NbTeSe [P63mc] by vdW-DF3-opt2 → volume 23.7 Å³ per atom